Computed values

HfZr2S2Se4 (P3m1), +1.5% biaxial strain in the (0001) plane, other dimensions held; rVV10; calculated direct gap Eg,dir 0.935 eV